Computed values

Task: estimate the harmonic transition-state theory on rev-vdW-DF2 result for the reaction Hf(NH3)Br3* → HfBr3* + NH3* on Hf/N-terminated HfN(100) (remark: this method missed its lab check on barriers).
Answer: decadic logarithm of the forward rate coefficient in s⁻¹ at 200 °C 5.2, decadic logarithm of the forward rate coefficient in s⁻¹ at 300 °C 6.5 and decadic logarithm of the forward rate coefficient in s⁻¹ at 400 °C 7.5

Q: What does harmonic transition-state theory on rev-vdW-DF2 give for the elementary step SiH3Cl* → SiH3* + Cl* on the EtCp-precovered (3.4 per nm²) Si-terminated CoSi2(111) surface (simulation cell of 1.49 nm² in the surface plane) (remark: this method missed its lab check on clean surfaces' barriers; the layer has a lower arrangement that the search missed; no saddle, and the path may rise further)?
A: The decadic logarithm of the forward rate coefficient in s⁻¹ at 200 °C is -9.8, the decadic logarithm of the forward rate coefficient in s⁻¹ at 300 °C is -5.8, the decadic logarithm of the forward rate coefficient in s⁻¹ at 400 °C is -3.0 and the log10 of the reactive sticking probability at 300 °C, assuming no blocking by the layer is -18.7.

Q: What does harmonic transition-state theory on r2SCAN+rVV10//rev-vdW-DF2 give for the reaction RhCp(CO)2* + O* → Rh(CO)2* + cyclo[CH(O)CHCHCHCH]* on Rh(211) (remark: the same calculation in rev-vdW-DF2 missed its lab check on barriers; a bond is so stretched that an adsorbate may be little more than its pieces; the barrier may be far too high, as the path may not begin at the reactant's lowest pose; the slab's lower magnetic state isn't used)?
A: The log10 k_fwd (s⁻¹ per site, unit coverages) at 200 °C is -7.9, the log10 k_fwd (s⁻¹ per site, unit coverages) at 300 °C is -4.3 and the log10 k_fwd (s⁻¹ per site, unit coverages) at 400 °C is -1.7.

Task: estimate the harmonic transition-state theory on optB88-vdW//rev-vdW-DF2 result for the surface reaction MoO2Br2_ads → MoOBr2_ads + O_ads on Mo(110) with 3.6 × 10¹⁴ cm⁻² of preadsorbed C2H5 (simulation cell of 1.12 nm² in the surface plane) (remark: the same calculation in rev-vdW-DF2 missed its lab check on clean surfaces' barriers; the layer rearranges into a higher form than its reference, and a lower one may exist; may be too fast, as any rise to the separated fragments isn't counted).
Answer: decadic logarithm of the forward rate coefficient in s⁻¹ at 200 °C 11.4, decadic logarithm of the forward rate coefficient in s⁻¹ at 300 °C 11.5, decadic logarithm of the forward rate coefficient in s⁻¹ at 400 °C 11.7 and log10 of the reactive sticking probability at 300 °C, assuming no blocking by the layer 0.0

Q: What does harmonic transition-state theory on r2SCAN+rVV10//rev-vdW-DF2 give for the reaction N2H4* → NH2NH* + H* on Ru(0001) precovered with 1.3 dmbd per nm² (1.59 nm² cell, dmbd: 2,3-dimethylbutadiene) (remark: the same calculation in rev-vdW-DF2 missed its lab check on clean surfaces' barriers)?
A: The decadic logarithm of the forward rate coefficient in s⁻¹ at 200 °C is 5.7, the decadic logarithm of the forward rate coefficient in s⁻¹ at 300 °C is 7.0, the decadic logarithm of the forward rate coefficient in s⁻¹ at 400 °C is 8.0 and the base-10 logarithm of the per-site reverse rate constant in s⁻¹ at 300 °C and unit coverages is -0.4.

Q: What does harmonic transition-state theory on r2SCAN+rVV10//rev-vdW-DF2 give for the elementary step cyclo[CH(O)CH2CH2CHCHCH2CH2CH]* + O* -> cyclo[CCH(O)CH2CH2CHCHCH2CH2]* + OH* on the Ir(100) surface (remark: the same calculation in rev-vdW-DF2 missed its lab check on barriers)?
A: The log10 k_fwd (s⁻¹ per site, unit coverages) at 200 °C is 4.4, the log10 k_fwd (s⁻¹ per site, unit coverages) at 300 °C is 5.9, the log10 k_fwd (s⁻¹ per site, unit coverages) at 400 °C is 7.0 and the base-10 logarithm of the per-site reverse rate constant in s⁻¹ at 300 °C and unit coverages is -3.1.

Q: What does harmonic transition-state theory on RPBE//rev-vdW-DF2 give for the reaction Ir(acac)(CO)* → Ir(acac)* + CO* on Si-terminated IrSi(011) (axes b < a < c) (acac: acetylacetonate)?
A: The decadic logarithm of the forward rate coefficient in s⁻¹ at 200 °C is -4.9, the decadic logarithm of the forward rate coefficient in s⁻¹ at 300 °C is -1.9, the decadic logarithm of the forward rate coefficient in s⁻¹ at 400 °C is 0.3 and the base-10 logarithm of the per-site reverse rate constant in s⁻¹ at 300 °C and unit coverages is 3.9.

Q: What does harmonic transition-state theory on rev-vdW-DF2 give for Al(CH3)2Cl* → Al(CH3)Cl* + CH3* on iPr-amd-precovered (1.2 nm⁻²) Al/Ni-terminated NiAl(110) (1.64 nm² cell, iPr-amd: N,N'-diisopropylacetamidinate) (remark: this method missed its lab check on clean surfaces' barriers; the barrier may be too high, as the path starts above the reactants' lowest state; the saddle has no imaginary mode on a rigid slab; may be too fast, as any rise to the separated fragments isn't counted)?
A: The decadic logarithm of the forward rate coefficient in s⁻¹ at 200 °C is 8.3, the decadic logarithm of the forward rate coefficient in s⁻¹ at 300 °C is 9.1, the decadic logarithm of the forward rate coefficient in s⁻¹ at 400 °C is 9.6 and the log10 of the reactive sticking probability at 300 °C, assuming no blocking by the layer is -1.4.

Task: estimate the harmonic transition-state theory on rev-vdW-DF2 result for breakdown of CCCHCC already adsorbed on Al/Ru-terminated RuAl(110) into CCHCC* and adsorbed C (remark: this method missed its lab check on barriers).
Answer: decadic logarithm of the forward rate coefficient in s⁻¹ at 200 °C -3.7, decadic logarithm of the forward rate coefficient in s⁻¹ at 300 °C -0.7, decadic logarithm of the forward rate coefficient in s⁻¹ at 400 °C 1.4 and base-10 logarithm of the per-site reverse rate constant in s⁻¹ at 300 °C and unit coverages -4.1

Q: What does harmonic transition-state theory on r2SCAN+rVV10//rev-vdW-DF2 give for CF3* dissociation to CF2* + F* at the (111) surface of platinum (remark: the same calculation in rev-vdW-DF2 missed its lab check on barriers)?
A: The decadic logarithm of the forward rate coefficient in s⁻¹ at 200 °C is 4.5, the decadic logarithm of the forward rate coefficient in s⁻¹ at 300 °C is 6.0, the decadic logarithm of the forward rate coefficient in s⁻¹ at 400 °C is 7.0 and the base-10 logarithm of the per-site reverse rate constant in s⁻¹ at 300 °C and unit coverages is 10.9.

Task: estimate the harmonic transition-state theory on rev-vdW-DF2 result for the reaction Al(CH3)3* → Al(CH3)2* + CH3* on Al-terminated θ-CuAl2(001) precovered with 3.8 (Cp) per nm² (simulation cell of 1.83 nm² in the surface plane) (remark: this method missed its lab check on clean surfaces' barriers; the surface itself rearranges; the barrier may be far too high, as the path may not begin at the reactant's lowest pose; the layer rearranges into a higher form than its reference, and a lower one may exist; the search may have missed a lower arrangement of the layer).
Answer: decadic logarithm of the forward rate coefficient in s⁻¹ at 200 °C -5.6, decadic logarithm of the forward rate coefficient in s⁻¹ at 300 °C -2.6 and decadic logarithm of the forward rate coefficient in s⁻¹ at 400 °C -0.5

Task: estimate the harmonic transition-state theory on r2SCAN+rVV10//rev-vdW-DF2 result for the TiSi2(131) surface step SiHI3(ad) → SiHI2(ad) + I(ad) (Strukturbericht C54, Si/Ti-terminated, cell edges a < b < c) (remark: the same calculation in rev-vdW-DF2 missed its lab check on barriers; it probably has a faster way to split; further bonds break past the saddle).
Answer: decadic logarithm of the forward rate coefficient in s⁻¹ at 200 °C 12.0, decadic logarithm of the forward rate coefficient in s⁻¹ at 300 °C 12.2, decadic logarithm of the forward rate coefficient in s⁻¹ at 400 °C 12.2, base-10 logarithm of the per-site reverse rate constant in s⁻¹ at 300 °C and unit coverages 2.3 and reactive sticking coefficient at 300 °C (log10) 0.0

Q: What does harmonic transition-state theory on RPBE//rev-vdW-DF2 give for the reaction chd* → cyclo[CH2CHCHCHCHCH]* + H* on Mo/Si-terminated tetragonal MoSi2(110) (chd: 1,3-cyclohexadiene) (remark: the barrier may be too low, as DFT didn't follow the whole path)?
A: The decadic logarithm of the forward rate coefficient in s⁻¹ at 200 °C is 4.1, the decadic logarithm of the forward rate coefficient in s⁻¹ at 300 °C is 5.7, the decadic logarithm of the forward rate coefficient in s⁻¹ at 400 °C is 6.9, the base-10 logarithm of the per-site reverse rate constant in s⁻¹ at 300 °C and unit coverages is 8.3 and the reactive sticking coefficient at 300 °C (log10) is -10.0.

Task: estimate the harmonic transition-state theory on r2SCAN+rVV10//rev-vdW-DF2 result for the reaction Ti(N(CH3)2)2Cl2* → Ti(CH3NCH2)(N(CH3)2)Cl2* + H* on Al-terminated γ-TiAl(110) precovered with 3.7 N(CH3)2 per nm² (1.37 nm² cell) (remark: the same calculation in rev-vdW-DF2 missed its lab check on clean surfaces' barriers; the energy of spin polarization is rev-vdW-DF2's; the program warned about an electronic state; no saddle was found on the path; the slab's lower magnetic state isn't used; may be too fast, as any rise to the separated fragments isn't counted).
Answer: decadic logarithm of the forward rate coefficient in s⁻¹ at 200 °C -4.9, decadic logarithm of the forward rate coefficient in s⁻¹ at 300 °C -1.6, decadic logarithm of the forward rate coefficient in s⁻¹ at 400 °C 0.8 and log10 of the reactive sticking probability at 300 °C, assuming no blocking by the layer -14.2

Task: estimate the harmonic transition-state theory on r2SCAN+rVV10//rev-vdW-DF2 result for the reaction CH3CH* → CH2CH* + H* on Si/Ti-terminated Ti5Si3(0001) (remark: the same calculation in rev-vdW-DF2 missed its lab check on barriers; run without spin, with rev-vdW-DF2's change with spin added; the program warned about an electronic state).
Answer: decadic logarithm of the forward rate coefficient in s⁻¹ at 200 °C 4.8, decadic logarithm of the forward rate coefficient in s⁻¹ at 300 °C 6.3, decadic logarithm of the forward rate coefficient in s⁻¹ at 400 °C 7.3 and base-10 logarithm of the per-site reverse rate constant in s⁻¹ at 300 °C and unit coverages -4.4

Task: estimate the harmonic transition-state theory on optB88-vdW//rev-vdW-DF2 result for the decomposition of adsorbed Al(N(CH3)2)Cl2 to adsorbed AlCl2 and N(CH3)2 on aluminum-terminated Ni2Al3(10-11) (remark: the same calculation in rev-vdW-DF2 missed its lab check on barriers).
Answer: decadic logarithm of the forward rate coefficient in s⁻¹ at 200 °C 3.3, decadic logarithm of the forward rate coefficient in s⁻¹ at 300 °C 5.2, decadic logarithm of the forward rate coefficient in s⁻¹ at 400 °C 6.5, base-10 logarithm of the per-site reverse rate constant in s⁻¹ at 300 °C and unit coverages 7.9 and reactive sticking coefficient at 300 °C (log10) 0.0

Q: What does harmonic transition-state theory on r2SCAN+rVV10//rev-vdW-DF2 give for Al(CH3)F* → AlF* + CH3* on aluminum-terminated D0₂₃-phase ZrAl3(110) (remark: the same calculation in rev-vdW-DF2 missed its lab check on barriers)?
A: The decadic logarithm of the forward rate coefficient in s⁻¹ at 200 °C is 6.9, the decadic logarithm of the forward rate coefficient in s⁻¹ at 300 °C is 7.9, the decadic logarithm of the forward rate coefficient in s⁻¹ at 400 °C is 8.6 and the base-10 logarithm of the per-site reverse rate constant in s⁻¹ at 300 °C and unit coverages is 12.5.